First-principles data

1. ScGeBiTe$_{4}$ in R3m, 2D form, layer number N = 1: GW (G0W0 from r²SCAN) theoretical band gap 1.44 eV
2. In$_{6}$GaAlP$_{8}$ in R3m, neutral point defect V$_{In}$ (site 5 of 6), simulation box of 48 atoms: r2SCAN mean outward shift of the defect site's first shell of neighbours -0.269 Å, largest shift of a host atom 0.283 Å
3. Fe$_{5}$S$_{4}$ in I4/m: PBEsol+DMFT theoretical band gap 0.00 eV
4. Ti$_{4}$MoC$_{4}$N in R-3m, point defect W$_{Mo}$, 1/4 substitution: r²SCAN+SOC density of states within about 0.4 eV of the Fermi level 0.318 states/eV per atom